Simulation summary

formula; symmetry; case; method; remark; result
(11-20) Pb3CdTe4 surface; R-3m, rhombohedral; t_film = 9.0 Å; GGA-PBEsol; -; EA 3.99 eV
boron nitride; P-6m2, hexagonal; neutral boron-site vacancy (site 1 of 2), supercell size: 36 atoms, chemical potential limit: B-rich; DFT-LDA; doubtful: it includes the strain energy of another functional's geometry; formation energy E_f 10.36 eV
HfZr2SiO8; I-4, tetragonal; neutral oxygen-site vacancy (4-fold site), 24-site supercell; GGA-PBE; -; "avg. 1NN radial relaxation around the defect (+ outward, − inward) -0.214 Å; largest displacement of a host atom 0.215 Å"
CdHfO3; R32; -; GGA-PBE; -; "mass density 8.324 g/cm^3; average distance from each atom to its closest neighbor 2.123 Å; a-axis lattice constant 5.628 Å; average distance from Hf to its 6 nearest neighbors 2.109 Å"